Computed values

With r²SCAN on r²SCAN+rVV10 geometries, we obtain for a C atom (in C3H6O; bonded to O and 2 C, and to O of the surface) of reacted acetone (inserted into a surface Si-O bond) on dried amorphous SiO2, with strained, exposed Si and 1.4 free OH per nm² (coverage 0.69 per nm²) (remark: one small patch, and a learned potential made the glass; the surface is metastable, as it has a lower form; other products may be lower) a Bader charge of C (ground state) of 1.02 e, a Bader charge of C (with the core hole, counting its charge) of -0.05 e and an adsorbate's gain of Bader electrons with the core hole (which overstates the charge transfer) of 0.61.

Calculations on a C atom (in CH3; bonded to 3 H, and to Hf of the surface) of reacted InMe3 (split into C2H6In (on F) and CH3 (on Hf)) on fluorinated monoclinic HfO2(-111), with 18.3 F per nm² (coverage 0.76 per nm²) with r²SCAN on r²SCAN+rVV10 geometries (remark: the surface is metastable, as it has a lower form; other products may be lower) yield a Bader charge of C (ground state) of -0.51 e, a Bader charge of C (with the core hole, counting its charge) of -1.27 e and an adsorbate's gain of Bader electrons with the core hole (which overstates the charge transfer) of 0.31.

With r²SCAN on r²SCAN+rVV10 geometries, we obtain for a C atom (bonded to N and 3 C) of intact adsorbed tBuNH2 on (0001) face of ruthenium with 25% of its hcp hollows filled by oxygen in a 2×2 superstructure (surface coverage 0.99 nm⁻²) (remark: the hole is probably overscreened in this small cell) a Bader charge of C (with the core hole, counting its charge) of -0.71 e and an adsorbate's gain of Bader electrons with the core hole (which overstates the charge transfer) of 0.32.

With r²SCAN on r²SCAN+rVV10 geometries, we obtain for a C atom (bonded to 3 H and N; one of 4 alike) of intact adsorbed SiH2(NMe2)2 on amorphous Al2O3 bearing 7.2 OH groups per square nanometer (surface coverage 0.90 nm⁻²) (remark: one small patch, and a learned potential made the glass; the surface is metastable, as it has a lower form) a Bader charge of C (ground state) of 0.20 e, a Bader charge of C (with the core hole, counting its charge) of -0.80 e, an adsorbate's gain of Bader electrons with the core hole (which overstates the charge transfer) of 0.10 and a range of the initial-state C 1s shifts over the like atoms (highest less lowest) of 0.23 eV.